| Formula | Case | Theory | Remark | Result |
|---|---|---|---|---|
| Ni substituting for Cu at the Σ5 (210)[001] symmetric tilt grain boundary in fcc Cu | one Ni atom per 0.14 nm² of boundary, pulled along its normal at 0 K with the lateral lattice held, 30-site bicrystal 3.6 Å across at its narrowest with boundaries 12 Å apart, strain counted from the clean bicrystal's length, tension positive | DFT (PBEsol) | the boundary hardly binds this guest, so it's unlikely to reach this coverage | tensile stress at 0% strain 1.4 GPa; tensile stress at 3% strain 6.8 GPa; tensile stress at 6% strain 11.2 GPa; tensile stress at 9% strain 14.5 GPa; tensile stress at 12% strain 17.0 GPa; tensile stress at 15% strain 18.9 GPa |
| Hg substituting for Al at the Σ9 (221)[1-10] symmetric tilt grain boundary in fcc Al | one Hg atom per 0.48 nm² of boundary, pulled along its normal at 0 K with the lateral lattice held, 80-site bicrystal 5.6 Å across at its narrowest with boundaries 14 Å apart, strain counted from the clean bicrystal's length, tension positive | DFT (r2SCAN) | a rearranged structure's, as it has already given way in part | tensile stress at 15% strain 6.9 GPa; tensile stress at 18% strain 7.6 GPa |
| the Σ3 (111)[1-10] symmetric tilt grain boundary in fcc Ag | pulled along its normal at 0 K with the lateral lattice held, 12-site bicrystal 2.9 Å across at its narrowest with boundaries 14 Å apart, 450 eV cutoff, strain counted from the clean bicrystal's length, tension positive | DFT (r2SCAN) | - | tensile stress at 18% strain 13.1 GPa; tensile stress at 21% strain 13.1 GPa |
| Σ11 (332)[1-10] symmetric tilt grain boundary in bcc Mo | 38-site bicrystal, 4.5 Å wide at its narrowest, GBs every 13 Å, 450 eV basis cutoff, strained along the GB normal at 0 K with lateral lattice constants fixed, ε = 0 at the pristine bicrystal length, positive = tensile | RPBE | - | tensile stress at 0% strain -0.7 GPa; tensile stress at 3% strain 8.1 GPa; tensile stress at 6% strain 15.0 GPa; tensile stress at 9% strain 20.3 GPa; tensile stress at 12% strain 23.8 GPa; tensile stress at 13.5% strain 24.7 GPa |